Calculated properties

Task: estimate the r2SCAN+rVV10 result for one HF molecule in a-SiO2 with a low mass density (diffusion bottleneck of a single cell, in an Si11O11 ring, centered 2.4 Å from the closest atom of the guest-free glass, closest contact d(H–O) = 1.67 Å) (remark: not checked against measurements; the glass is a bond-switching model; one of the path's saddles is unconfirmed, so the barrier may be too low).
Answer: activation energy for permeation, from the gas phase to the top of the easiest path through the glass -0.16 eV, overall diffusion barrier along the optimal minimum-energy path (MEP) through the glass, referenced to the lowest-energy site 0.32 eV and permeation-barrier zero-point correction ΔE_ZPE 0.08 eV